Calculated properties

## Fe2Sr3O4Br2 (space group I4/mmm, #139), on the lattice of Sr3Fe2O4Cl2
HSEsol results
remark: doubtful: the run may have ended in a false, metastable or unconverged electronic or spin state
calculated energy band gap: 0.0 eV

## Al2CuCoAg2Ti2 (space group P-4m2, #115)
DFT (LDA) results
stiffness matrix element C33: 178.8 GPa
stiffness matrix element C44: 68.27 GPa
Voigt-Reuss-Hill Poisson ratio ν_VRH: 0.395
polycrystalline P-wave velocity: 5.368 km/s
polycrystalline transverse sound velocity: 2.237 km/s
elastic Debye temperature θD: 312.9 K

## InGa3NAs3 (space group P3m1)
hybrid DFT (HSE06) results
D(E) averaged from about 0.2 eV below to about 0.2 eV above EF: 0.074 states/eV per atom

## ordered SnS1.5Se0.5 (space group P-1, #2)
PET-OMat-S+D3(BJ) (machine-learned potential) results
mean atomic volume: 24 Å^3/atom

## Ni3Pt5Fe2 (space group C2/m, #12), +2% uniaxial strain along [010]
DFT-PBEsol results
distance from nickel to the furthest atom in its first coordination sphere: 2.752 Å
average transverse strain: -0.754 %

## Cs3H2F (space group P-3m1, #164)
DFT (r2SCAN) results
median of the optical transition energies: 10.11 eV
energy relative to the Cmcm phase: -2.25 meV/atom

## Ga6AuCa (space group P4/mmm, #123), +3% biaxial strain in the (001) plane
DFT (r2SCAN) results
mean atomic volume: 20 Å^3/atom

## cubic SrSi2
WC results
lowest zone-centre optic mode frequency (negative when imaginary): 58.09 cm⁻¹

## RuSr2LiO6 (space group I4/m, #87)
DFT (LDA) results
total magnetic moment per atom: 0.0 μB per atom

## Au5Ta (space group P4/mmm, #123)
DFT (r2SCAN) results
calculated energy band gap: 0.0 eV

## CS2 (space group Pnma, #62)
HSE06+D3(BJ) results
remark: doubtful: it includes the strain energy of another functional's geometry
formation energy: 0.3 eV per atom

## AlNb2C MAX phase (space group P6_3/mmc, #194), +3.6% uniaxial strain along [11-20], other dimensions held
DFT-PBEsol results
D(E) averaged from about 0.2 eV below to about 0.2 eV above EF: 0.418 states/eV per atom
strain energy: 17.42 meV/atom
uniaxial stress (tension positive): 10.66 GPa

## Ga2AgTa (space group P4/mmm, #123), on the lattice of TaCuGa2
AM05 results
D(E) averaged from about 0.2 eV below to about 0.2 eV above EF: 0.235 states/eV per atom
mean Fermi speed: 7.420 10⁵ m/s

## Hf3SnC4 (space group Pm)
WC results
remark: doubtful: it includes the strain energy of another functional's geometry
formation energy: 0.2 eV per atom

## Ga3InCo2Y4 (space group Cm, #8), +1.5% uniaxial strain along [010]
PET-OMat-S (machine-learned potential) results
mean atomic volume: 21 Å^3/atom

## LiMnZrS4 (space group Imma)
DFT (r2SCAN) results
total magnetic moment per atom: 0.6 μB per atom